First-principles data

1. Ti3MoN5 [P-1]: r2SCAN E_f -1.45 eV/atom
2. Fe2GeO5 [Pbam, no. 55]: HSE06 E_f -1.71 eV/atom
3. lanthanum cobalt arsenide (LaCo2As2) [I4/mmm, no. 139]: r2SCAN E_f -0.76 eV/atom
4. Ni9Ge [P-1]: r2SCAN E_f -0.07 eV/atom